First-principles data

Ti2SC MAX phase by DFT (PBEsol) => formation enthalpy -1.4 eV per atom
TiSn2NbTe8 (P3m1, trigonal) by rVV10 => formation enthalpy -0.2 eV per atom
NbCrW (P-4m2, tetragonal) by DFT (r2SCAN) => formation enthalpy 0.2 eV per atom
Hf4MgN2Te (P-6m2) by SevenNet-0 (machine-learned potential) => formation enthalpy -1.0 eV per atom
V6PdGa (Pm-3, cubic) by TM (remark: doubtful: the cell isn't fully relaxed) => formation enthalpy -0.2 eV per atom
Cu4GeTe5 (R-3m) by DFT (r2SCAN) => formation enthalpy 0.0 eV per atom
PbSnZn2Te4 (P3m1) by DFT (r2SCAN) => formation enthalpy -0.3 eV per atom
PtCdIn (P4/nmm, tetragonal) by PET-OMat-S (machine-learned potential) => formation enthalpy -0.4 eV per atom